First-principles data

Ba2 Cr2 F11 Y1 in #145 by r²SCAN+U -> magnetization M 0.5 μB per atom